DFT results

* Hf6CoSb2 (P-62m): r²SCAN formation energy -0.51 eV atom⁻¹